Computed values

one carbon atom introduced into the amorphous Ta4N5 structure, one cell, highest-energy saddle of the lowest-barrier percolating path, nearby atoms: N 1.50 Å, Ta 2.02 Å, Ta 2.06 Å, Ta 2.37 Å, ZPE omitted by r2SCAN meta-GGA (remark: not checked against measurements; a most stable site has a host atom moved to another place, and a lower one may have been missed; an unconverged hop may be higher; for H in metallic glasses such barriers are mostly above the measured ones; a learned potential made the glass) => activation energy of diffusion 4.15 eV
interstitial H in amorphous In2O3 (in cells of 150 atoms), mean over sites by HSE06 (relaxed in HSE06) (remark: a learned potential made the glass; not checked against measurements; the RPA puts such levels lower in energy) => transition level below conduction band (+1/-1, counting only the hydride at -1) -1.52 eV
H_i in a-Ga-Zn-O (Ga:Zn = 2:1), N = 168 atoms, sample 4, EF − E_CBM = 0, with respect to ½H2 by HISS (remark: a learned potential made the glass; not checked against measurements) => formation energy at the most stable site (charge +1) -0.33 eV
(101) surface of α-cristobalite SiO2 with 4.9 Q³ silanols/nm², band of the antisymmetric Mo-Cl stretch of Cl bonded to Mo (one mode per cell) at the reacting site before the step O-MoCl4* + BEt3 → O-MoEtCl3* + BEt2Cl (earlier: MoCl5 binds at O-H and loses Cl as HCl), supercell cross-section 1.6 nm² by rev-vdW-DF2 (remark: not checked against measurements; less sure, as it couples to atoms that were held) => infrared intensity (per cell, field normal to the surface) 2.2 km/mol
interstitially incorporated W in amorphous Zr2Al2O7, charge q = +5, average of all cells by HSE06 on r2SCAN geometries (remark: not checked against measurements; a learned potential made the glass; a saddle is unconfirmed; a lower path may be missing) => barrier to migrate 10 Å from its lowest site 8.05 eV
monoclinic hafnium oxide [P21/c], defect pair of tungsten substituting for hafnium and magnesium substituting for hafnium, charge +1, spin 1/2, about C1 symmetry, nucleus: Hf with 7 O at 2.03 to 2.21 Å, 2.17 Å from the atom with the most spin by DD-PBE0 on HSE06 geometries (remark: this charge is never the stable one; the isotropic part lacks core polarization) => isotropic ¹⁷⁷Hf hyperfine coupling a -18.3 MHz, axial ¹⁷⁷Hf hyperfine coupling b (A∥ = a + 2b) -0.84 MHz
cobalt [Fm-3m], pair of substitutional copper (replacing cobalt) and interstitial oxygen atoms, supercell of 108 sites, pair distance 3.95 Å, 1 shared host neighbour, O with 6 neighbouring Co by r2SCAN meta-GGA => shortest O-Co distance 1.92 Å
a-In-Ga-O (cation ratio In:Ga = 3:1), O atom (bonded to 3 In and 1 Ga; 2.75 Å from the defect) at interstitial H (charge +1; as a hydroxyl; nearest metals In at 2.6 Å, Ga at 2.6 Å, Ga at 2.7 Å, In at 2.9 Å and In at 2.9 Å) by r2SCAN meta-GGA (remark: such values missed their lab check; a learned potential made the glass) => quadrupole coupling C_Q of ¹⁷O 2.86 MHz, field-gradient asymmetry η 0.75
the reaction Al(CH3CH(CH2)CH3)(Me-amd)* → Al(Me-amd)* + CH3CH(CH2)CH3* on Al-terminated NiAl(100), Me-amd: N,N'-dimethylacetamidinate by RPBE//rev-vdW-DF2 (remark: this method puts whole depositions too far uphill) => reaction energy (each species adsorbed separately) 0.14 eV
interstitially incorporated W in amorphous Al3O3N, charge q = +3, average of all cells by r2SCAN meta-GGA (remark: a learned potential made the glass) => Bader charge of W (at the start of migration) 1.70 e, net spin moment (at the start of migration) 2 μB, distance from W to its nearest atom (at the start of migration) 1.90 Å, strain energy of the glass (at the start of migration) 7.75 eV
amorphous InGaZnO4 with 6.9 OH per nm², band of the bend of OH bonded to Ga (mixed with the bend of OH bonded to two Zn; the higher in wavenumber of 2 such; one mode per cell) at the reacting site after the step O-HfCl3* + H2O → O-HfCl2(OH)* + HCl (earlier: HfCl4 binds at O-H and loses Cl as HCl), 1.2 nm² cell by DFT (PBEsol) (remark: not checked against measurements; one small patch, and a learned potential made the glass; other bonds also changed, which the equation doesn't show; the product may have lower forms; rough, from few k-points) => infrared intensity (per cell, summed over both in-plane directions) 360 km/mol
amorphous 1:3:6 indium-gallium-zinc oxide, Zn atom (bonded to 5 O at 2.03 to 2.24 Å), no defects, quench #7 by HSE06 on r2SCAN geometries (remark: such values missed their lab check; a learned potential made the glass) => quadrupole coupling C_Q of ⁶⁷Zn 17.8 MHz
aqueous conversion of [Ba(H3SiO4)(H2O)8]⁺ (capped square antiprismatic, singlet, ligand bound by 1 OH, protonated at O ×2 and coordinated O) to [Ba(H3SiO4)(H2O)6]⁺ (dodecahedral, singlet, ligand bound by 1 O and 1 OH, protonated at O ×2 and coordinated O), balanced by liquid water; ligand, in any protonation state: silicate by LC-ωPBE-D3(BJ)/SMD//B3LYP-D4 with no outer waters (remark: not checked against measurements) => standard Gibbs energy change at 25 °C -4.4 kJ/mol
HCOOH(ads) → COOH(ads) + H(ads) on the Pt(111) surface by RPBE//rev-vdW-DF2 (remark: not checked against measurements) => reaction energy (each species adsorbed separately) -0.26 eV
bilayer of GaSe-type Ga2SSe (Se-Ga-Ga-S from the bottom) on PtSe2 sliding from AbC AccA to AbC BaaB stacking, atomic planes listed from the bottom, A/B/C for anions, layers strained to share one in-plane unit cell by rev-vdW-DF2 (remark: not checked against measurements; sensitive to the choice of valence shells) => interlayer binding energy (in AbC BaaB stacking) 17.79 meV/Å², sliding barrier (out of AbC BaaB stacking) 18.89 meV per unit cell, sliding barrier per area (out of AbC BaaB stacking) 1.592 meV/Å², sliding barrier (out of AbC AccA stacking) 16.14 meV per unit cell, peak interlayer shear stress (out of AbC BaaB stacking) 363 MPa
TaSi2 [P6222], In migration by the vacancy mechanism, on Si's site, paired with a vacancy of Si, rich limits set by the pure elements or spontaneous vacancies, ignoring other compounds by optB86b-vdW on r2SCAN geometries (remark: the same calculation in r2SCAN missed its lab check; diffusion in real samples may be far faster) => activation energy of diffusion with equilibrium vacancies (Ta-rich) 1.95 eV, activation energy of diffusion with equilibrium vacancies (Si-rich) 2.63 eV
amorphous 2:3:1 indium-gallium-zinc oxide, In atom (neighbours O at 2.05, 2.09, 2.13, 2.15 and 2.16 Å; nearest metal Zn at 3.03 Å; 2.49 Å from the defect) at an O vacancy holding one H (charge 0; as H on metal; the missing O was bonded to 1 In and 2 Ga; nearest metals Ga at 1.8 Å, Ga at 2.0 Å, In at 2.5 Å, In at 2.6 Å and Ga at 3.5 Å) by LAK on r2SCAN geometries (remark: a learned potential made the glass; it may ionize in a larger cell; this form is never the stable one in HSE06) => net s spin on the atom (in its PAW sphere) 0.004 electrons, net p spin on the atom (in its PAW sphere) 0.000 electrons, net d spin on the atom (in its PAW sphere) 0.000 electrons
silicon, defect pair of zinc on a lattice site and zinc on a lattice site, M_tot = 2 μ_B at q = 0, M_tot = 1 μ_B at q = -1 by HISS (remark: the spin is unsure; such values missed their lab check) => emission width at 0 K (electron capture at charge 0) 0.10 eV, emission width at 0 K (hole capture at charge -1) 0.09 eV
Pt on Si's site near the interface of SiO2 on Si0.75Ge0.25(001) strained to Si, distance from interface 1 into the Si0.75Ge0.25: 3.4 Å by HISS (remark: one site in one model) => transition level above valence band of Si0.75Ge0.25 (0/-1) 0.75 eV
thermal ALD of HfSi on Si-terminated HfSi(210) (axes b < c < a) from Hf(CH3)2Cp2, then SiHCl3, then H2, doses: 10 Pa for 2 s then 100 Pa for 10 s then 100 Pa for 10 s, with 5 s purges by a mean-field microkinetic model on RPBE//rev-vdW-DF2 (worse than guessing on published processes) (remark: this model missed its lab check; the model has no sink for the precursor's carbon, so any that stays limits growth; some by-products' volatility is assumed; no growth of HfSi; that may be false, as this functional puts deposition too far uphill; not yet steady) => net Hf growth per cycle (100 °C) 0.00 atoms/nm², net Si growth per cycle (100 °C) 0.023 atoms/nm², net Hf growth per cycle (200 °C) 0.00 atoms/nm², net Si growth per cycle (200 °C) 0.036 atoms/nm²
carbon [Fd-3m], sodium on a lattice site, μ_tot(q = +1) = 2 μB, μ_tot(q = 0) = 3 μB, q = +1 in a metastable atomic configuration by HSE06 hybrid DFT (remark: may be a broken-symmetry spin state; such values missed their lab check) => relaxation energy (charge +1, from the geometry of charge 0) 0.06 eV, Huang Rhys factor (charge +1, from the geometry of charge 0) 0.70, effective phonon energy (charge +1, along the +1/0 configuration coordinate) 85 meV, relaxation energy (charge 0, from the geometry of charge +1) 0.06 eV, Huang Rhys factor (charge 0, from the geometry of charge +1) 0.69, effective phonon energy (charge 0, along the +1/0 configuration coordinate) 84 meV
α-Al2O3 [R-3c], Ge on Al's site next to Y on Al's site, charge 0, spin 1/2, about C3 symmetry, nucleus: Al with 6 O at 1.84 to 1.99 Å, 3.49 Å from the atom with the most spin, mean of 3 alike by DD-PBE0 on HSE06 geometries (remark: this charge is never the stable one; the isotropic part lacks core polarization) => isotropic ²⁷Al hyperfine coupling a 3.82 MHz, axial ²⁷Al hyperfine coupling b (A∥ = a + 2b) 0.75 MHz
gaseous Ru(C2H4)(CO), name: carbonyl(ethylene)ruthenium by G0W0@ωB97X-D3(BJ)//ωB97X-D3(BJ) (remark: not checked against measurements; a ground state's spin is unsure) => binding energy of occupied level 7 (counted from the highest, with levels of like energy grouped) 14.3 eV, binding energy of occupied level 8 (counted from the highest, with levels of like energy grouped) 14.5 eV, binding energy of occupied level 9 (counted from the highest, with levels of like energy grouped) 14.7 eV, binding energy of occupied level 10 (counted from the highest, with levels of like energy grouped) 15.8 eV, binding energy of occupied level 11 (counted from the highest, with levels of like energy grouped) 17.9 eV, binding energy of occupied level 12 (counted from the highest, with levels of like energy grouped) 19.2 eV
near-interface V_O, SiO2 on the polar faces of GaN, 2.8 Å into the amorphous SiO2 from interface 2, the N face, (000-1), of GaN against SiO2, total charge 0, reaction: Si-Si + H2 → Si-H + H-Si by HSE06 hybrid DFT (remark: one path at one site in one model; not checked against measurements) => forward barrier 1.11 eV, reverse barrier 2.87 eV, reaction energy (final less initial state) -1.76 eV